First-principles data

amorphous In-Ga-Zn oxide (In:Ga:Zn = 3:2:1), O atom (bonded to 2 In and 1 Ga at 1.83 to 2.12 Å), defect-free, quenched sample 2 by HSE06 on r2SCAN geometries (remark: such values missed their lab check; a learned potential made the glass) → quadrupole coupling C_Q of ¹⁷O 6.01 MHz
a-HfO₂ with OH coverage of 6.7 nm⁻², Cl atom (in Cl5Si2; bonded to Si; one of 5 alike) of reacted Si2Cl6 (split into Cl5Si2 (on O) and Cl (with no bond to the surface)), coverage 0.84 per nm² by r2SCAN+rVV10 (remark: one small patch, and a learned potential made the glass; other products may be lower) → bond length Cl-Si 2.04 Å, height above the adsorbate-free surface's top heavy atom 2.4 Å
amorphous SiO₂ with 4.1×10¹⁴ OH/cm², MoO2Cl2 adsorbed on a full inhibitor layer of benzotriazole (bound by benzotriazole + OH* → C6H4N3* + H2O; 2.1 per nm²), 1.45 nm² cell, gas at 10 Pa by transition-state theory on optB88-vdW//r2SCAN+rVV10 (remark: not checked against measurements; one patch of a glass that a learned potential made; the slab has a lower form; with estimated vibrations) → log10 of the equilibrium fractional coverage by the intact molecule, ignoring reactions (400 °C) -4.6
non-crystalline Al₂O₃ carrying 7.2 fluorine atoms per nm² of surface, surface O atom (bonded to 3 Al; 3.7 Å below the adsorbate-free surface's top heavy atom) beside reacted GaMe3 (split into C2H6Ga (on F) and CH3 (on Al)), coverage 0.90 per nm² by r2SCAN+rVV10 (remark: one small patch, and a learned potential made the glass; the surface is metastable, as it has a lower form; other products may be lower) → shortest bond length O-Al 1.79 Å, longest bond length O-Al 1.85 Å
interstitial F at the Σ11 (113)[1-10] symmetric tilt grain boundary in L12 Al3Sc, 0.9 solute atoms per nm² by r²SCAN → shortest F-Al distance 1.80 Å, shortest F-Sc distance 2.05 Å, Bader charge of the F solute -0.98 e, expansion normal to the boundary, relative to the clean one 0.08 Å
loss of I⁻ from GeH₃I on gas-phase electron attachment to leave neutral GeH₃ by ωB97M-V//ωB97X-D3(BJ) (remark: not checked against measurements) → thermochemical threshold energy at 0 K -0.18 eV
amorphous indium gallium zinc oxide with an atomic ratio of In:Ga:Zn = 4:1:1, O atom (bonded to 3 In and 1 Ga; 3.01 Å from the defect) at interstitial H (charge +1; as a hydroxyl; nearest metals In at 2.7 Å, In at 2.7 Å, In at 2.8 Å, In at 3.0 Å and In at 3.1 Å) by LAK on r2SCAN geometries (remark: such values missed their lab check; a learned potential made the glass; the structure isn't a minimum in HSE06; includes a lasting rearrangement of the glass) → quadrupole coupling C_Q of ¹⁷O 3.00 MHz
N on O's site in amorphous In-Ga-Zn oxide (In:Ga:Zn = 2:3:1), charge -1, as a nitride ion, with N bonded to Ga at 1.88 Å, Zn at 1.90 Å, Zn at 1.92 Å, In at 2.10 Å by r²SCAN (remark: a learned potential made the glass) → highest harmonic wavenumber of the defect's atoms, with the host held 709 cm-1, Bader charge of that N -1.55 e
dissociative ionization of gaseous SnF₂Cl into SnFCl + F⁺ + 2 e⁻ by electron impact by CCSD(T)//ωB97X-D3(BJ) (remark: not checked against measurements) → thermochemical threshold energy at 0 K 20.06 eV
gas-phase reaction W(OMe)5 → W(OMe)4 + OMe by a collision-limit estimate on PBE0-D3(BJ) (remark: not checked against measurements) → log10 of an upper bound on the high-pressure rate constant in s⁻¹ (200 °C) -15.0, log10 of an upper bound on the high-pressure rate constant in s⁻¹ (300 °C) -9.2, log10 of an upper bound on the high-pressure rate constant in s⁻¹ (400 °C) -5.2
aqueous F⁻ attack on cluster-modeled low-k organosilicate (SiF₃-CH₃) with Si-C bond rupture, 2 further explicit waters, etchant at 1 mol/L, associative path by ωB97M-V/SMD//B3LYP-D4 (remark: this method missed its lab check; no saddle was found, so a constrained structure stands in for it; in ωB97M-V/SMD it lies below a neighboring minimum, so is no barrier from that side) → Gibbs energy of the first transition state relative to the separated reactants (Si-F forms, 25 °C) 30.6 kJ/mol
clean (110) surface of molybdenum, bis(cyclopentadienyl)dihydridomolybdenum adsorbed on a full inhibitor layer of bis(dimethylamino)dimethylsilane (bound by SiMe2(NMe2)2 → SiC6H17N2* + ½ H2; 2.0 per nm²), less one molecule per cell,, 1.54 nm² cell by transition-state theory on optB88-vdW//r2SCAN+rVV10 (remark: not checked against measurements; with estimated vibrations) → Arrhenius activation energy of molecular desorption (250 °C) 2.25 eV, log10 of the rate constant of molecular desorption in s⁻¹ (150 °C) -8.4, log10 of the rate constant of molecular desorption in s⁻¹ (250 °C) -3.2, log10 of the rate constant of molecular desorption in s⁻¹ (350 °C) 0.3
gas-phase dissociative electron attachment e⁻ + WCp2H → WCp2⁻ + H by B2GP-PLYP-D3(BJ)//ωB97X-D3(BJ) (remark: not checked against measurements) → thermochemical threshold energy at 0 K 2.49 eV
Cl_O defect in a-In-Zn-O (In/Zn = 2/1), at an O site originally bonded to In at 2.07 Å, In at 2.15 Å, In at 2.23 Å, In at 2.52 Å by HSE06 (relaxed in HSE06) (remark: a learned potential made the glass; not checked against measurements; one site in one model; includes a lasting rearrangement of the glass) → reaction energy of filling the O vacancy (negative if favourable) (from ½Cl2, charge 0 when empty and +1 when filled, Fermi level at the conduction band minimum) -1.74 eV, reaction energy of filling the O vacancy (negative if favourable) (from ½Cl2, charge +2 when empty and +1 when filled, Fermi level at the conduction band minimum) -2.03 eV
glassy Si₂N₂O, reaction Si-N + H2O → Si-OH + H-N of one molecule with one Si-N bond, at one 1.87 Å bond picked for a low product, with the attacked Si bonded to 1 O and 3 N, and the leaving N to 3 Si at angles of 89° and 153° to the bond by r2SCAN+rVV10 (remark: barely checked against measurements; a learned potential made the glass; probably about 0.2 eV too low, to judge by coupled cluster on molecules; the highest of 2 saddles; a higher saddle may lie on the way) → transition-state energy (relative to the free gas and the empty glass) 0.63 eV, activation barrier (from the molecule's lowest state beside the bond) 1.14 eV
the gas-phase reaction (CH3)3CNH2 → CH3C(CH2)CH3 + NH3 by PBE0-D3(BJ) (remark: not checked against measurements) → reaction enthalpy at 298 K 66.5 kJ/mol, reaction entropy at 298 K and 1 bar 158 J/(mol K)
organosilicate glass (SiCOH) with CH3/Si = 2/3 (Si₂₇C₁₈O₄₅H₅₄ model), reaction Si-CH3 + NH3 → Si-NH2 + CH4 of one molecule with one Si-CH3 bond, at one 1.83 Å bond picked as typical, with the attacked Si bonded to 3 O and 1 C, and the leaving C to 3 H and 1 Si at angles of 108°, 111° and 113° to the bond, at the transition state by r2SCAN+rVV10 (remark: the glass is a bond-switching model) → imaginary wavenumber with the rest of the glass held still 1191 cm-1, distance from the attacked Si to the leaving C 2.22 Å, distance from the attacked Si to the molecule's N 1.86 Å, distance from the molecule's N to the transferred H 1.38 Å, distance from the leaving C to the transferred H 1.31 Å
gas-phase dissociative ionization e⁻ + MgMe → Mg⁺ + CH3 + 2 e⁻ by B2GP-PLYP-D3(BJ)//ωB97X-D3(BJ) (remark: not checked against measurements) → thermochemical threshold energy at 0 K 8.57 eV
gas-phase dissociative ionization e⁻ + GeMe2(NH2)2 → GeMe2(NH2)⁺ + NH2 + 2 e⁻ by B2GP-PLYP-D3(BJ)//ωB97X-D3(BJ) (remark: not checked against measurements) → thermochemical threshold energy at 0 K 9.62 eV
wurtzite GaN with Ca on 12.5% of the cation sites and Hf on 12.5% of the cation sites, stress-free, one quasi-random Ga36Ca6Hf6N48 cell, single domain by DFT-LDA (remark: not checked against measurements) → elastic constant C11 273 GPa, elastic constant C12 135 GPa, elastic constant C13 115 GPa, elastic constant C33 251 GPa, elastic constant C44 73 GPa
sphalerite-type AlN with Zn and Hf occupying 8.33% and 8.33% of the cation sublattice, respectively, stress-free, one quasi-random Al40Zn4Hf4N48 cell by DFT-LDA (remark: not checked against measurements) → lattice constant a 4.402 Å
Ge(100)-p(2×2) (clean, buckled dimers), N atom (in H8NSi3; bonded to 3 Si) of reacted trisilylamine (split into H8NSi3 (on Ge) and H (on Ge)), coverage 0.78 per nm² by HSE06 ΔSCF on r2SCAN+rVV10 geometries (remark: not checked against measurements; other products may be lower) → core-level N 1s binding-energy shift (relative to N bonded to 3 Si in gaseous SiH3(NSi2H6)) -0.88 eV
amorphous oxide of In and Zn in the atomic ratio 1:3, In atom (bonded to 6 O; 3.77 Å from the defect) at an O vacancy (charge 0; the missing O was bonded to 1 In and 3 Zn; nearest metals Zn at 1.7 Å, In at 1.9 Å, Zn at 2.1 Å, Zn at 2.4 Å and Zn at 3.2 Å) by r²SCAN (remark: such values missed their lab check, which had only other elements; a learned potential made the glass; it may ionize in a larger cell) → quadrupole coupling C_Q of ¹¹⁵In -118 MHz, field-gradient asymmetry η 0.88
O at the Σ7 (0001) twist grain boundary in hcp Ru, one solute atom per 1.33 nm² by GGA-PBEsol (remark: the same calculation in r2SCAN missed its lab check) → segregation energy from an interstitial site in bulk Ru (negative if bound) (most stable site) -1.31 eV
non-crystalline InGaZnO₄, O atom (bonded to 2 In and 2 Ga at 1.97 to 2.22 Å), defect-free, quenched sample 8 by LAK on r2SCAN geometries (remark: such values missed their lab check; a learned potential made the glass) → quadrupole coupling C_Q of ¹⁷O 1.91 MHz
gas-phase reaction SbH2Et → SbH3 + C2H4 by PBE0-D3(BJ) (remark: not checked against measurements) → reaction enthalpy at 298 K 115.0 kJ/mol, reaction entropy at 298 K and 1 bar 137 J/(mol K)
monoclinic Al₇BN₈ (Cm, #8), carbon substitutional on aluminum (CAl), an ordered alloy, on the 4b site with 4 N neighbours at a mean 1.90 Å by DD-RSH-CAM (remark: this method missed its lab check) → transition level above valence band (+1/-1) 4.00 eV, transition level below conduction band (+1/-1) 1.91 eV
aqueous cleavage of the Si-O bond of SiF3-OSO2OH (a cluster model of SiO2 in sulfuric acid) by HF with H3O⁺, 3 further explicit waters, etchant at 1 mol/L, its parts already together, associative path by ωB97M-V/SMD//B3LYP-D4 (remark: this method missed its lab check) → gas-phase electronic part of the Gibbs energy barrier at 25 °C 86.0 kJ/mol, continuum solvation part of the Gibbs energy barrier at 25 °C -68.8 kJ/mol, zero-point part of the Gibbs energy barrier at 25 °C -4.9 kJ/mol, thermal enthalpy part of the Gibbs energy barrier at 25 °C -3.0 kJ/mol, entropic (-TΔS) part of the Gibbs energy barrier at 25 °C 7.1 kJ/mol
perovskite BaTiO3 with 1 Al for Ti and 1 Ta for Ti in 8 formula units, lowest arrangement found, stress-free, space group Cm, pseudocubic axes a ≤ b ≤ c, single domain at 0 K and fixed strain by r2SCAN+rVV10 with PBEsol's Born charges and ε∞ (remark: this method missed its lab check; the cell is polar, so this may be a frozen ferroelectric's response) → mean static permittivity 59.1, static permittivity along a 67.9, static permittivity along b 67.9, static permittivity along c 41.6
gas-phase ion-pair formation e⁻ + Hf(vinyl)(OMe)3 → Hf(vinyl)(OMe)2⁺ + OCH3⁻ + e⁻ by ωB97M-V//ωB97X-D3(BJ) (remark: not checked against measurements) → thermochemical threshold energy at 0 K 9.51 eV
tetragonal hafnium orthosilicate (I4₁/amd, #141), vacancy–hydrogen defect pair (V_O–Hᵢ), charge -2, spin 1/2, about C1 symmetry, nucleus: O with 1 Si at 1.62 Å and 2 Hf at 2.09 to 2.27 Å, 2.27 Å from the atom with the most spin by r2SCAN on HSE06 geometries (remark: in a test radical the isotropic part was over 25% off the all-electron value) → isotropic ¹⁷O hyperfine coupling a -10.1 MHz, axial ¹⁷O hyperfine coupling b (A∥ = a + 2b) -3.88 MHz
As in place of one Al atom in the top plane of the Al-terminated γ-TiAl(110) surface, indices of the four-atom cell by rev-vdW-DF2 → height of As above the clean surface's top atoms -0.16 Å, displacement of As from the lattice site 0.16 Å, distance from As to the nearest Al 2.63 Å, distance from As to the nearest Ti 2.71 Å, Bader charge of As -1.44 e, largest displacement of a host atom 0.06 Å